Simulation summary

[DFT-HSE06] hexagonal CrPt₃ (P6₃/mmc, no. 194) (remark: doubtful: it includes the strain energy of another functional's geometry): formation energy per atom = -0.34 eV/atom
[DFT-PBEsol] Sr4Cd2BiSb3 (Cm): average electron effective mass = 0.07 m0
[r²SCAN+D3(BJ)-ATM] monoclinic V₂CdBr₆ (C2/m, no. 12), 2D sheet, number of layers: 1 (remark: not the ground state): formation energy per atom = -1.33 eV/atom
[PBEsol+DMFT] MnNiF6 (R-3): maximum long-time d-shell magnetic moment in the paramagnetic phase = 2.956 μ_B, maximum instantaneous local moment of a d shell = 3.080 μ_B
[PET-OMat-S (machine-learned potential)] SrPdNiGa5 (Imm2): VRH shear modulus G = 30.93 GPa, aggregate Young's modulus Y (VRH) = 80.77 GPa, Poisson's ratio (Hill) = 0.306, polycrystalline longitudinal sound velocity = 4.058 km s⁻¹, polycrystalline shear wave velocity = 2.147 km s⁻¹, Debye temperature from elastic constants = 269.7 K
[BEEF-vdW] Ti3Se5 (P-1): density of states within about 0.4 eV of the Fermi energy = 0.655 states/eV per atom
[DFT-HSE06] rhombohedral Rh₃Al₄ (R3̄m, no. 166): density of states within about 0.4 eV of the Fermi energy = 0.358 states/eV per atom
[r²SCAN+rVV10] tetragonal Rb₅Cl₄I (I4/mmm, no. 139), (110) facet, d_slab = 10.1 Å (remark: doubtful: it includes the strain energy of another functional's geometry): γ_surf = 0.14 J/m2
[HSEsol] GaMoO4F (P4/nmm), (001) surface, 8.0 Å film: ionization potential = 9.17 eV
[DD-PBE0] monoclinic In₆P₅As (C2, no. 5): theoretical widest gap in the density of states around E_F = 0.964 eV, theoretical energy gap between occupied and unoccupied states = 0.964 eV
[N12] orthorhombic Ca₂In₈Ga (Cmmm, no. 65): density of states within about 0.4 eV of the Fermi energy = 0.471 states/eV per atom
[DFT-PBEsol] tetragonal ZrIn₂Ga (P4/mmm, no. 123), In(Ga)⁰ center, 32 atoms per supercell: density of states within about 0.4 eV of the Fermi energy = 0.427 states/eV per atom
[DFT-r2SCAN] Ag5Al3 (C2/m): shortest interatomic distance = 2.740 Å
[DFT-PBEsol] monoclinic Au₄InSn₅ (C2/m, no. 12): density of states within about 0.4 eV of the Fermi energy = 0.394 states/eV per atom
[vdW-DF2] monoclinic Mg₃Cd₅S₆Se₂ (Cm, no. 8), Mgᵢ⁰ center, 32-atom simulation cell, with respect to the elemental phases (remark: doubtful: it includes the strain energy of another functional's geometry): energy of formation = 1.70 eV
[HSE12s] PtPdTe3S, Cu substituting for Pt in a sheet, 1 in 4 (remark: doubtful): work function Φ = 4.86 eV